Computed values

Within hybrid DFT (HSE06), oxygen vacancy near the a-SiO$_{2}$/a-InGaZnO$_{4}$ interface (4.2 Å deep in the a-InGaZnO$_{4}$ layer measured from interface 1, bonded to 1 Ga and 2 In) (remark: one site in one model; shallow levels aren't counted; a nearby site is lower; a lower state of another sort isn't counted; a lower structure may be missing) is found to have a stable charge state at the a-InGaZnO$_{4}$ VBM of 2 e and an equilibrium defect charge in the n-type limit, E$_{F}$ = E$_{C}$ of amorphous InGaZnO$_{4}$ of 0.00 e.
an O vacancy with added 2 H near the interface of amorphous Al2O3 on amorphous InGaZnO4 (0.6 Å into the amorphous Al2O3 from interface 1) was studied in HISS (remark: one site in one model; shallow levels aren't counted; the passivant doesn't stay bonded at the defect), where its stable charge state at the a-InGaZnO$_{4}$ VBM equals 4 e and its equilibrium defect charge in the n-type limit, E$_{F}$ = E$_{C}$ of amorphous InGaZnO$_{4}$ equals 2 e.